First-principles data

monoclinic HfO2 in P21/c, Ca on Hf's site next to Si on Hf's site, charge -1, spin 1/2, about C1 symmetry, nucleus: Hf with 7 O at 2.05 to 2.23 Å, 3.1 Å from the atom with the most spin; HSE06 (remark: this charge is never the stable one; the isotropic part lacks core polarization); principal ¹⁷⁷Hf hyperfine value (smallest in size): -8.77 MHz; principal ¹⁷⁷Hf hyperfine value (middle in size): -8.90 MHz; principal ¹⁷⁷Hf hyperfine value (largest in size): -10.2 MHz